Calculated properties

| formula | symmetry | functional | computed band gap [eV] |
|---|---|---|---|
| La4PTe3 | Cmmm | HSE12s | 0.0 |